First-principles data

According to HSEsol, KCdFBrCl [#6] (remark: doubtful: it includes the strain energy of another functional's geometry) has an energy of mixing from KCdFCl2 and KCdFBr2 in the P21/m structure of 2.199 meV/atom.